First-principles data

* orthorhombic TaAl2 (Pnma), neutral O at an interstitial site (O_{i}), 24-atom simulation cell: r²SCAN+D3(BJ)-ATM D(E) averaged from about 0.4 eV below to about 0.4 eV above EF 0.356 states/eV per atom
* YSb4Te7 (P-3m1): HSE06+D3(BJ) D(E) averaged from about 0.4 eV below to about 0.4 eV above EF 0.369 states/eV per atom
* monoclinic Ag2Zn3Al2 (C2/m): r²SCAN+D4 D(E) averaged from about 0.4 eV below to about 0.4 eV above EF 0.294 states/eV per atom
* cubic Ni4SnGeS8 (F-43m): HSE D(E) averaged from about 0.4 eV below to about 0.4 eV above EF 0.581 states/eV per atom, mixing energy relative to Ni2GeS4 and Ni2SnS4 in the Fd-3m structure 5.673 meV per atom
* monoclinic La3Y3P2As4 (C2): HSE D(E) averaged from about 0.4 eV below to about 0.4 eV above EF 0.059 states/eV per atom
* hexagonal Zr3PdAu2Zn3 (P-62m), neutral native Zn interstitial (Zn_{i}), 27-atom simulation cell: GGA-PBEsol D(E) averaged from about 0.4 eV below to about 0.4 eV above EF 0.652 states/eV per atom
* HfGe2 (P3212), Sc substituting for Hf, 1 in 9: r²SCAN+SOC D(E) averaged from about 0.4 eV below to about 0.4 eV above EF 0.376 states/eV per atom
* CaAuIn (Pnma): GGA-PBEsol D(E) averaged from about 0.4 eV below to about 0.4 eV above EF 0.456 states/eV per atom
* tetragonal Sc5RuPd4 (P4/mmm), neutral vacancy on the Pd sublattice (V_{Pd}) (site 2 of 2), 40-atom simulation cell: OFR2 D(E) averaged from about 0.4 eV below to about 0.4 eV above EF 0.607 states/eV per atom
* tetragonal Sc2PtPd (P4/mmm), Lu at the Sc position (Lu_{Sc}), 1/16 substitution: HISS D(E) averaged from about 0.4 eV below to about 0.4 eV above EF 0.448 states/eV per atom
* TaGe2 (P6222): TPSS D(E) averaged from about 0.4 eV below to about 0.4 eV above EF 0.319 states/eV per atom
* RhPtSi (F-43m), neutral Si vacancy, 48-atom cell: MS-PBEl D(E) averaged from about 0.4 eV below to about 0.4 eV above EF 0.412 states/eV per atom
* rhombohedral Ag2CuAl2 (R3m), neutral antisite Ag on the Cu sublattice (Ag_{Cu}), 35-atom simulation cell: HSE D(E) averaged from about 0.4 eV below to about 0.4 eV above EF 0.248 states/eV per atom
* rhombohedral SmC3O6H3 (R3m), neutral native O interstitial (O_{i}), 26-atom simulation cell: GGA-PBEsol D(E) averaged from about 0.4 eV below to about 0.4 eV above EF 0.425 states/eV per atom, degree of spin polarisation around EF 98.53 %, total spin moment per cell 10 μ_B, maximum spin magnetic moment on a single atom 4.984 μ_B
* NiAgCu4Al2 (R3m), neutral Al-on-Ag antisite, 32-atom cell: GGA-PBEsol D(E) averaged from about 0.4 eV below to about 0.4 eV above EF 0.312 states/eV per atom
* orthorhombic SrAg2Al2 (Cmme): r²SCAN D(E) averaged from about 0.4 eV below to about 0.4 eV above EF 0.470 states/eV per atom
* cubic HfAg3S4 (P-43m), Sc at the Hf position (Sc_{Hf}), 1/4 substitution: AM05 D(E) averaged from about 0.4 eV below to about 0.4 eV above EF 0.747 states/eV per atom
* tetragonal Mg3Sc4Hf (P4/mmm), neutral antisite Sc on the Mg sublattice (Sc_{Mg}) (site 1 of 2), 32-atom simulation cell: r²SCAN-L D(E) averaged from about 0.4 eV below to about 0.4 eV above EF 1.155 states/eV per atom
* orthorhombic Al5N2PSb2 (Imm2): HSE D(E) averaged from about 0.4 eV below to about 0.4 eV above EF 0.154 states/eV per atom
* tetragonal Ca2TaPt3Ge4 (P-4m2), neutral vacancy on the Pt sublattice (V_{Pt}) (5-fold site), 30-atom simulation cell: HSE D(E) averaged from about 0.4 eV below to about 0.4 eV above EF 0.319 states/eV per atom
* trigonal Ag4Cu5 (P3m1), Mg at the Ag position (Mg_{Ag}) (site 2 of 4), 25% Mg doping: DFT-LDA D(E) averaged from about 0.4 eV below to about 0.4 eV above EF 0.287 states/eV per atom
* Nb4AlC3 MAX phase, Fe at the Al position (Fe_{Al}), 25% Fe doping: r²SCAN D(E) averaged from about 0.4 eV below to about 0.4 eV above EF 0.359 states/eV per atom, degree of spin polarisation around EF -3.81 %, total spin moment per cell 2.667 μ_B, maximum spin magnetic moment on a single atom 2.954 μ_B
* Nb5SnGe2 (Fmmm), neutral Nb-on-Sn antisite, 32-atom cell: GGA-PBEsol D(E) averaged from about 0.4 eV below to about 0.4 eV above EF 0.534 states/eV per atom
* hexagonal Ta4VN5 (P-6m2), Bi at the vanadium position (Bi_{V}), 1/4 substitution: HSE D(E) averaged from about 0.4 eV below to about 0.4 eV above EF 0.115 states/eV per atom
* orthorhombic Mn2Ni5Ge (Pbam): MVS D(E) averaged from about 0.4 eV below to about 0.4 eV above EF 0.437 states/eV per atom, degree of spin polarisation around EF -16.15 %, maximum spin magnetic moment on a single atom 3.639 μ_B
* orthorhombic HfTiAg2 (Cmm2): AM05 D(E) averaged from about 0.4 eV below to about 0.4 eV above EF 0.590 states/eV per atom
* CaIn2Ga2 (I4/mmm), neutral In vacancy, 25-atom cell: HSE12 D(E) averaged from about 0.4 eV below to about 0.4 eV above EF 0.253 states/eV per atom
* ScTe (P63/mmc): r²SCAN+D3(BJ) D(E) averaged from about 0.4 eV below to about 0.4 eV above EF 0.627 states/eV per atom
* L12 TiPd3 (Pm-3m), Li substituting for Ti, 1 in 8: LAK (remark: doubtful: the average over energy may be far from the value at the Fermi level itself, and can even change the other way) D(E) averaged from about 0.4 eV below to about 0.4 eV above EF 0.330 states/eV per atom
* TiSe2 (C2/m), In substituting for Ti, 1 in 12: r²SCAN+D3(BJ) D(E) averaged from about 0.4 eV below to about 0.4 eV above EF 0.200 states/eV per atom
* tetragonal Nb4N3, Cd at the Nb position (Cd_{Nb}) (5-fold site), 1/20 substitution: optB86b-vdW D(E) averaged from about 0.4 eV below to about 0.4 eV above EF 0.410 states/eV per atom
* La2BiO2 (I4/mmm), Hf substituting for Bi, 11.1% Hf: r²SCAN+SOC D(E) averaged from about 0.4 eV below to about 0.4 eV above EF 0.246 states/eV per atom